K2Cu9S6 (#6) by DFT (r2SCAN) → magnetic moment per atom 0.0 μB/atom
beta-SnF2 (#19) by DFT (r2SCAN) → magnetic moment per atom 0.0 μB/atom